DFT results

r2SCAN run on AgBiS2O8 (R-3) finished: bulk elastic modulus = 46 GPa
r2SCAN+U run on NiZnSrF6 (P-31c) finished: electron density-of-states effective mass = 0.92 mₑ, effective density of states in the conduction band at 300 K = 2.2e+19 cm^-3, gap to the next-higher conduction band in the same spin channel = 0.10 eV, spin splitting between the conduction band edges = 0.08 eV, valence-band hole effective mass = 39 mₑ, density of states effective mass of holes = 28 mₑ
r2SCAN+U run on VCoO4 (C2/m) finished: electron density-of-states effective mass = 11 mₑ, effective density of states in the conduction band at 300 K = 8.8e+20 cm^-3, energy separation to the next conduction band = 0.00 eV, valence-band hole effective mass = 3.8 mₑ, density of states effective mass of holes = 9.2 mₑ, effective density of states in the valence band at 300 K = 7e+20 cm^-3
r2SCAN run on PtZnSr2O6 (R-3) finished: shortest Pt–O distance = 1.95 angstrom, shortest Zn–O distance = 2.05 angstrom, shortest Sr–O distance = 2.52 angstrom
r2SCAN run on NiTb3Ge2 (Pnma) finished: occupation n_4p per Ge atom = 3.2, germanium 4p band centre (filled states only, Fermi level at zero) = -2.28 eV
r2SCAN run on Y2RuCuC (P4/mmm) finished: ⟨V_Bader⟩(Y) = 15.7 Å^3, ⟨V_Bader⟩(Ru) = 24.0 Å^3, ⟨V_Bader⟩(Cu) = 25.5 Å^3, ⟨V_Bader⟩(C) = 12.5 Å^3
r2SCAN run on Sc4CS (Imma) finished: C44 = 60.3 GPa, C55 = 59.0 GPa, C66 = 29.8 GPa
HSE06 run on C3H6N7NaO2 (C2/c) finished: calculated Eg = 5.52 eV
r2SCAN shifted to the HSE06 gap run on Be2LiAsH2 (P21/m) finished: long-wavelength refractive index = 2.26, optical dielectric constant = 5.09, real refractive index (589 nm) = 2.37, birefringence Δn at long wavelengths = 0.190, birefringence at a wavelength of 589 nm = 0.239, constringence = 16
r2SCAN+rVV10 shifted to the HSE06 gap run on HgLiNaTe2 (C2/m) finished: long-wavelength refractive index = 2.71, optical dielectric constant = 7.33, real refractive index (589 nm) = 3.34, birefringence Δn at long wavelengths = 0.191, birefringence at a wavelength of 589 nm = 0.545, absorption threshold for vertical transitions at α = 1 μm⁻¹ = 1.64 eV
r2SCAN run on NiCa3Si3 (C2/m) finished: volume-specific absorption cross-section σ_abs/V of a small sphere in H₂O (400–700 nm) = 16 μm²/μm³, volume-specific absorption cross-section σ_abs/V of a small sphere in H₂O (700–1350 nm) = 8.4 μm²/μm³
r2SCAN run on BaNbO16I5 (Cc) finished: ⟨V_Bader⟩(Ba) = 24.4 Å^3, ⟨V_Bader⟩(Nb) = 9.6 Å^3, ⟨V_Bader⟩(I) = 16.7 Å^3, ⟨V_Bader⟩(O) = 15.4 Å^3